crystal	space group	functional	result
pyrophanite (MnTiO3)	R-3	r2SCAN+U	square root of the per-axis mean-square displacement (MSD) of Mn at 298 K 0.077 Å; square root of the per-axis mean-square displacement (MSD) of Ti at 298 K 0.065 Å; square root of the per-axis mean-square displacement (MSD) of O at 298 K 0.076 Å
BiAs2S4	P1	r2SCAN+rVV10 and r2SCAN	Raman shift of the strongest line 98 cm⁻¹; percentage contribution of the strongest mode to the total integrated Raman intensity 6; differential Raman cross section per unit volume of the strongest line 2700 ×10⁻⁹ per cm per sr; total Raman scattering efficiency S 49000 ×10⁻⁹ per cm per sr; average high-frequency dielectric constant ε∞ 9.54